{"compound": "the gas-phase reaction PdCp(allyl) + HF → Pd(allyl)F + CpH", "method": "r2SCAN-D4//PBE0-D3(BJ)", "remark": "not checked against measurements", "ΔrH(298 K) [kJ mol⁻¹]": 95.6}
{"compound": "gas-phase reaction Be(NMe2)2 → BeH(NMe2) + MeN=CH2", "method": "CCSD(T)//PBE0-D3(BJ)", "remark": "not checked against measurements", "ΔrH(298 K) [kJ mol⁻¹]": 183.9}
{"compound": "gas-phase reaction AlMe2(NHEt) → AlMe2(NH2) + C2H4", "method": "r2SCAN-D4//PBE0-D3(BJ)", "remark": "not checked against measurements", "ΔrH(298 K) [kJ mol⁻¹]": 67.1}
{"compound": "gas-phase reaction V(NEtMe)4 + HF → VF(NEtMe)3 + HNEtMe", "method": "ωB97M-V//PBE0-D3(BJ)", "remark": "not checked against measurements", "ΔrH(298 K) [kJ mol⁻¹]": -80.4, "reaction free energy at 298 K and 1 bar [kJ mol⁻¹]": -96, "reaction free energy at 500 K and 1 bar [kJ mol⁻¹]": -107, "reaction free energy at 700 K and 1 bar [kJ mol⁻¹]": -118}
{"compound": "gas-phase reaction CH3NNH → CH3NN + H", "method": "optB88-vdW//PBE0-D3(BJ)", "remark": "not checked against measurements", "heat of reaction, ΔH, at 298 K [kJ mol⁻¹]": 265.7}
{"compound": "gas-phase reaction Al(iPr-amd)(C2H5)2 → Al(CH3CH(CH3)NC(CH3)NCHCH3)(C2H5)2 + CH3", "system": "iPr-amd: N,N'-diisopropylacetamidinate", "method": "RPBE//PBE0-D3(BJ)", "remark": "not checked against measurements", "heat of reaction, ΔH, at 298 K [kJ mol⁻¹]": 258.3}
{"compound": "gas-phase reaction Cu(acac)2 + H2O → Cu(OH)(acac) + Hacac", "system": "acac: acetylacetonato", "method": "PBE0-D3(BJ)", "remark": "not checked against measurements", "ΔrH(298 K) [kJ mol⁻¹]": 98.0, "ΔrS(298 K, 1 bar) [J/(mol K)]": 59}
{"compound": "gas-phase reaction AlH2(acac) → AlH(CH3C(O)CHC(CH2)O) + H2", "system": "acac: acetylacetonate", "method": "rev-vdW-DF2//PBE0-D3(BJ)", "remark": "the same calculation in ωB97M-V missed its lab check", "heat of reaction, ΔH, at 298 K [kJ mol⁻¹]": 106.3}